With r2SCAN-D4/SMD//B3LYP-D4, we obtain for the wet-etch step in which HF and H3O⁺ in water jointly break the Nb-O bond of the Nb2O5 cluster model NbO(OH)2-ONbO(OH)2 (3 further explicit waters, etchant at 1 mol/L, its parts already together, a second alternative to the lowest path found, a path on which the metal first binds the new group) (remark: this method missed its lab check; rough, as a constrained structure stands in for a saddle; the metal has fewer neighbors than in many solids, so may react far more easily than its film; the metal may hold too few waters; ωB97M-V's barriers on metals are below measured ones; forms with a further bridge, which can be much lower, were left out) a free energy of activation ΔG_act (25 °C, max. rise from reactants or any prior minimum) of 41.3 kJ mol⁻¹. Calculations on the aqueous SiH(SiH3)2-H + HF2⁻ reaction (Si-H cleavage, Si cluster model) (extra explicit waters: 6, etchant: 1 M, mechanism: associative) with r2SCAN-D4/SMD//B3LYP-D4 (remark: this method missed its lab check) yield a free energy of activation ΔG_act (25 °C, max. rise from reactants or any prior minimum) of 85.4 kJ mol⁻¹ and a log10 of the reaction rate per bond in 1/s from the Eyring equation at 25 °C with 1 M etchant of -2.2. With LC-ωPBE-D3(BJ)/SMD//B3LYP-D4, we obtain for H3PO4-mediated Si–O bond scission in the SiO2 model cluster SiF3-OSi(OH)F2 in water (plus 3 explicit H2O, etchant conc. 1 M, proceeding associatively on a path other than the lowest found) (remark: this method missed its lab check; the vibrations don't confirm a saddle) a free energy of activation ΔG_act (25 °C, max. rise from reactants or any prior minimum) of 64.8 kJ mol⁻¹. Calculations on the aqueous oxidation of the Si-Si bond of Si(SiH3)(SnH3)(OH)-SiH3 (a cluster model of SiGeSn) by peracetic acid (3 additional explicit water molecules, 1 M etchant, stepwise oxidation) with PBE0-D3(BJ)/SMD//B3LYP-D4 (remark: this method missed its lab check) yield a free energy of activation ΔG_act (25 °C, max. rise from reactants or any prior minimum) of 69.1 kJ mol⁻¹ and a log10 of the reaction rate per bond in 1/s from the Eyring equation at 25 °C with 1 M etchant of 0.7. With LC-ωPBE-D3(BJ)/SMD//B3LYP-D4, we obtain for the aqueous cleavage of the Si-O bond of Si(OSiH3)2(OH)-OSiH3 (a cluster model of SiO2) by water (helped by acetic acid) (extra explicit waters: 3, etchant: 1 M, mechanism: associative) (remark: this method missed its lab check) a free energy of activation ΔG_act (25 °C, max. rise from reactants or any prior minimum) of 81.1 kJ mol⁻¹ and a log10 of the reaction rate per bond in 1/s from the Eyring equation at 25 °C with 1 M etchant of -1.4. Calculations on the aqueous oxidation of the Si-Si bond of Si(OH)-Si under the dimer of a nine-atom cage cut from Si(100) and capped with H (a cluster model of silicon) by HO2⁻ (3 additional explicit water molecules, 1 M etchant, stepwise oxidation) with ωB97M-V/C-PCM//B3LYP-D4 (remark: this method missed its lab check) yield a free energy of activation ΔG_act (25 °C, max. rise from reactants or any prior minimum) of 30.1 kJ mol⁻¹ and a log10 of the reaction rate per bond in 1/s from the Eyring equation at 25 °C with 1 M etchant of 7.5. With r2SCAN-D4/SMD//B3LYP-D4, we obtain for the Ge wet-etch step modeled by Ge-Ge cleavage of the GeH(GeH3)F-GeH3 cluster with F⁻(aq) (extra explicit waters: 3, etchant: 1 M, mechanism: associative) (remark: this method missed its lab check; ωB97M-V's barriers for Ge and SiGe are far above those from measured etch rates) a free energy of activation ΔG_act (25 °C, max. rise from reactants or any prior minimum) of 118.7 kJ mol⁻¹ and a log10 of the reaction rate per bond in 1/s from the Eyring equation at 25 °C with 1 M etchant of -8.0. With DLPNO-CCSD(T)/CBS//B3LYP-D4 plus ωB97M-V/SMD solvation, we obtain for Ga-P bond oxidation in an aqueous medium with H2O2 as the oxidizing agent (GaP represented by a Ga(OH)2(H2O)-PH2 cluster) (3 additional explicit water molecules, 1 M etchant, stepwise oxidation) (remark: this method missed its lab check; the metal has fewer neighbors than in many solids, so may react far more easily than its film; the metal may hold too few waters; ωB97M-V's barriers on metals are below measured ones) a free energy of activation ΔG_act (25 °C, max. rise from reactants or any prior minimum) of 98.2 kJ mol⁻¹ and a log10 of the reaction rate per bond in 1/s from the Eyring equation at 25 °C with 1 M etchant of -4.4. Calculations on the aqueous reaction Si(NH2)2(OH)-NH2 + HF + H3O⁺ (Si–N cleavage, silicon nitride cluster model) (explicit solvation by 3 extra waters, 1 molar etchant in preassociated form, associative channel, distinct from the lowest channel identified) with PBE0-D3(BJ)/SMD//B3LYP-D4 (remark: this method missed its lab check; ωB97M-V's Si-N barriers are far below those from measured etch rates) yield a free energy of activation ΔG_act (25 °C, max. rise from reactants or any prior minimum) of 63.7 kJ mol⁻¹. With r2SCAN-D4/SMD//B3LYP-D4, we obtain for the aqueous cleavage of the Si-O bond of Si(OSiH3)2(SiH3)-OSiH3 (a cluster model of silicon's native oxide) by acid hydrolysis with H3O⁺ (extra explicit waters: 3, etchant: 1 M, mechanism: associative) (remark: this method missed its lab check; probably too high, as the hydronium must stay beside the bond) a free energy of activation ΔG_act (25 °C, max. rise from reactants or any prior minimum) of 96.9 kJ mol⁻¹ and a log10 of the reaction rate per bond in 1/s from the Eyring equation at 25 °C with 1 M etchant of -4.2. Calculations on the aqueous cleavage of the In-O bond of In(OH)2(H2O)-OIn(OH)2(H2O) (a cluster model of In2O3) by HF (3 further explicit waters, etchant at 1 mol/L, a path on which the metal first binds the new group) with r2SCAN-D4/SMD//B3LYP-D4 (remark: this method missed its lab check; the metal has fewer neighbors than in many solids, so may react far more easily than its film; the metal may hold too few waters; ωB97M-V's barriers on metals are below measured ones; forms with a further bridge, which can be much lower, were left out) yield a free energy of activation ΔG_act (25 °C, max. rise from reactants or any prior minimum) of 57.7 kJ mol⁻¹ and a log10 of the reaction rate per bond in 1/s from the Eyring equation at 25 °C with 1 M etchant of 2.7. Calculations on the aqueous cleavage of the Si-O bond of Si(OH)F2-OH by water (3 further explicit waters, in pure water, associative path) with r2SCAN-D4/SMD//B3LYP-D4 (remark: this method missed its lab check; a lower path may exist) yield a free energy of activation ΔG_act (25 °C, max. rise from reactants or any prior minimum) of 59.6 kJ mol⁻¹ and a base-10 logarithm of the per-bond Eyring rate (s⁻¹) in neat water at 25 °C of 2.3. Calculations on the HF-assisted hydrolysis of the Si–Cl bond in SiCl2(OH)-Cl in aqueous solution (extra explicit waters: 3, etchant: 1 M, mechanism: associative) with ωB97M-V/C-PCM//B3LYP-D4 (remark: this method missed its lab check) yield a Gibbs free energy of activation ΔG‡ at 25 °C for the greatest climb from the reactants or any previously reached minimum (whether or not on the path) of 55.5 kJ mol⁻¹ and a log10 of the reaction rate per bond in 1/s from the Eyring equation at 25 °C with 1 M etchant of 3.1. Calculations on the cleavage of the Si-N bond in SiH2(NH2)-NHSiH3 (a model cluster for hydrogen-rich silicon nitride or polysilazane) by aqueous HF (explicit solvation by 3 further H2O, 1 mol/L etchant, second pathway other than the lowest identified, proceeding associatively) with LC-ωPBE-D3(BJ)/SMD//B3LYP-D4 (remark: this method missed its lab check; ωB97M-V's Si-N barriers are far below those from measured etch rates) yield a free energy of activation ΔG_act (25 °C, max. rise from reactants or any prior minimum) of 74.1 kJ mol⁻¹. Calculations on aqueous-phase acid hydrolysis by H3O⁺ of the Si–O linkage in hafnium silicate modeled as the cluster Si(OH)3-OHf(OH)3 (extra explicit waters: 3, etchant: 1 M, mechanism: associative) with PBE0-D3(BJ)/SMD//B3LYP-D4 (remark: this method missed its lab check; the metal has fewer neighbors than in many solids, so may react far more easily than its film; the metal may hold too few waters; forms with a further bridge, which can be much lower, were left out) yield a free energy of activation ΔG_act (25 °C, max. rise from reactants or any prior minimum) of 76.1 kJ mol⁻¹ and a log10 of the reaction rate per bond in 1/s from the Eyring equation at 25 °C with 1 M etchant of -0.5. With ωB97M-V/SMD//B3LYP-D4, we obtain for neutral Si–Ge bond hydrolysis in SiH(OH)2–GeH3 (SiGe cluster model) in water (3 further explicit waters, in pure water, a second alternative to the lowest path found, associative path) (remark: this method missed its lab check; ωB97M-V's barriers for Ge and SiGe are far above those from measured etch rates) a free energy of activation ΔG_act (25 °C, max. rise from reactants or any prior minimum) of 88.3 kJ mol⁻¹. Calculations on the aqueous cleavage of the Ge-O bond of GeH2(GeH3)-OH (a cluster model of germanium) by F⁻ (extra explicit waters: 3, etchant: 1 M, mechanism: associative) with PBE0-D3(BJ)/SMD//B3LYP-D4 (remark: this method missed its lab check; rough, as its top isn't a saddle) yield a free energy of activation ΔG_act (25 °C, max. rise from reactants or any prior minimum) of 78.5 kJ mol⁻¹ and a log10 of the reaction rate per bond in 1/s from the Eyring equation at 25 °C with 1 M etchant of -1.0. With LC-ωPBE-D3(BJ)/SMD//B3LYP-D4, we obtain for the aqueous cleavage of the Si-O bond of Si(OH)3-OH by acid hydrolysis with H3O⁺ (3 further explicit waters, etchant at 1 mol/L, an alternative to the lowest path found, associative path) (remark: this method missed its lab check; probably too high, as the hydronium must stay beside the bond) a free energy of activation ΔG_act (25 °C, max. rise from reactants or any prior minimum) of 74.8 kJ mol⁻¹. Calculations on the aqueous cleavage of the Si-O bond of Si(OH)2F-OSiH3 (a cluster model of SiO2) by HF with acetic acid (3 further explicit waters, etchant at 1 mol/L, its parts already together, associative path) with ωB97M-V/SMD//B3LYP-D4 (remark: this method missed its lab check) yield a free energy of activation ΔG_act (25 °C, max. rise from reactants or any prior minimum) of 42.2 kJ mol⁻¹ and a base-10 logarithm of the per-bond Eyring rate in s⁻¹ at 25 °C and a pre-associated etchant concentration of 1 mol L⁻¹ of 5.4. With PBE0-D3(BJ)/SMD//B3LYP-D4, we obtain for the aqueous cleavage of the Ti-O bond of Ti(OH)3-OSi(OH)3 (a cluster model of a silicate of Ti) by H2O2 (keeping its O-O bond) (3 further explicit waters, etchant at 1 mol/L, an alternative to the lowest path found, a path on which the metal first binds the new group) (remark: this method missed its lab check; the metal has fewer neighbors than in many solids, so may react far more easily than its film; the metal may hold too few waters; ωB97M-V's barriers on metals are below measured ones; forms with a further bridge, which can be much lower, were left out) a free energy of activation ΔG_act (25 °C, max. rise from reactants or any prior minimum) of 54.1 kJ mol⁻¹. With PBE0-D3(BJ)/SMD//B3LYP-D4, we obtain for the attack of NH3(aq) that breaks the Si–N bond of Si(NH2)2(OH)-NHSiH3 (a cluster representing silicon nitride) (extra explicit waters: 3, etchant: 1 M, mechanism: associative) (remark: this method missed its lab check; ωB97M-V's Si-N barriers are far below those from measured etch rates) a free energy of activation ΔG_act (25 °C, max. rise from reactants or any prior minimum) of 83.1 kJ mol⁻¹ and a log10 of the reaction rate per bond in 1/s from the Eyring equation at 25 °C with 1 M etchant of -1.8. Calculations on the wet-etch step in which aqueous NH2OH, reacting through its O, breaks the Si-O bond of SiF3-OSi(OH)3 (cluster model for SiO2) (extra explicit waters: 3, etchant: 1 M, mechanism: associative) with PBE0-D3(BJ)/SMD//B3LYP-D4 (remark: this method missed its lab check; a lower path may exist) yield a free energy of activation ΔG_act (25 °C, max. rise from reactants or any prior minimum) of 48.0 kJ mol⁻¹ and a log10 of the reaction rate per bond in 1/s from the Eyring equation at 25 °C with 1 M etchant of 4.4. With ωB97M-V/SMD//B3LYP-D4, we obtain for NH3-mediated Sn–O bond scission in the SnO2 model cluster Sn(OH)3-OSn(OH)3 in water (3 additional explicit water molecules, 1 M etchant, pathway in which the metal first binds the incoming group) (remark: this method missed its lab check; the metal has fewer neighbors than in many solids, so may react far more easily than its film; the metal may hold too few waters; ωB97M-V's barriers on metals are below measured ones; forms with a further bridge, which can be much lower, were left out) a free energy of activation ΔG_act (25 °C, max. rise from reactants or any prior minimum) of 55.6 kJ mol⁻¹ and a log10 of the reaction rate per bond in 1/s from the Eyring equation at 25 °C with 1 M etchant of 3.0. With r2SCAN-D4/SMD//B3LYP-D4, we obtain for the aqueous cleavage of the Hf-O bond of Hf(OH)3-OY(OH)2(H2O) (a cluster model of doped or mixed HfO2) by water (3 further explicit waters, in pure water, hydrolysis) (remark: this method missed its lab check; the metal has fewer neighbors than in many solids, so may react far more easily than its film; the metal may hold too few waters; ωB97M-V's barriers on metals are below measured ones; forms with a further bridge, which can be much lower, were left out) a free energy of activation ΔG_act (25 °C, max. rise from reactants or any prior minimum) of 53.7 kJ mol⁻¹ and a base-10 logarithm of the per-bond Eyring rate (s⁻¹) in neat water at 25 °C of 3.4.